DFT results

With r2SCAN with HSE06 band edges, we obtain for a vacant P site (Va_P) in orthorhombic CdP2 (site 4a at 0.01 0.73 0.15, in the growth that favours it most) a ΔE_f(q = +2) with the Fermi energy at the VBM of 1.54 eV, a ΔE_f(q = +1) with the Fermi energy at the VBM of 1.06 eV, a ΔE_f(q = 0) with the Fermi energy at the VBM of 1.98 eV, a ΔE_f(q = -1) with the Fermi energy at the VBM of 3.06 eV, a ΔE_f(q = -2) with the Fermi energy at the VBM of 4.97 eV and a ΔE_f(q = -3) with the Fermi energy at the VBM of 7.02 eV. With r2SCAN with HSE06 band edges, we obtain for a S atom occupying an O lattice site (S_O) in cubic La2O3 (in the growth that favours it most) (remark: further charges may be stable) a ΔE_f(q = +4) with the Fermi energy at the VBM of -3.87 eV, a ΔE_f(q = +3) with the Fermi energy at the VBM of -1.93 eV, a ΔE_f(q = +2) with the Fermi energy at the VBM of -1.50 eV, a ΔE_f(q = +1) with the Fermi energy at the VBM of 0.60 eV, a ΔE_f(q = 0) with the Fermi energy at the VBM of 1.90 eV and a ΔE_f(q = -1) with the Fermi energy at the VBM of 6.35 eV.